Mn substituted for Si at the (101) twin boundary in TiSi2 (C54 structure), areal solute density 2.49 atoms/nm², lattice parameters ordered a < b < c / r2SCAN / shortest Mn-Si distance: 2.55 Å / shortest Mn-Ti distance: 2.66 Å / Bader charge of the Mn solute: 0.15 e / expansion normal to the boundary, relative to the clean one: 0.08 Å / magnetic moment of the Mn solute: 3.25 μB